DFT results

monoclinic TiSc2Na3S6 (C2/m, #12) / r2SCAN shifted to the HSE06 gap / refractive index in the long-wavelength limit 2.33 / high-frequency dielectric constant ε_∞ 5.43 / n(589 nm) 2.53 / birefringence in the long-wavelength limit 0.208 / 589 nm birefringence 0.307 / direct absorption edge (α = 1 μm⁻¹) 2.11 eV
CaY2Te3 (P-3m1) / r2SCAN+rVV10 / electric field gradient V_zz at Ca 0.02 ×10²¹ V/m² / electric field gradient V_zz at Y -0.10 ×10²¹ V/m² / quadrupole asymmetry parameter for yttrium 0.00
orthorhombic GaCu2Pd3 (Cmmm, #65) / DFT-r2SCAN / reflectance at a wavelength of 450 nm 53 % / reflectance at a wavelength of 550 nm 59 % / reflectance at a wavelength of 633 nm 60 % / reflectance at a wavelength of 650 nm 60 %
triclinic C9H13AgBr2N4S (P-1, #2) / r2SCAN+rVV10 shifted to the HSE06 gap / refractive index in the long-wavelength limit 1.77 / high-frequency dielectric constant ε_∞ 3.14 / n(589 nm) 1.82 / birefringence in the long-wavelength limit 0.176 / 589 nm birefringence 0.203 / Abbe no. 24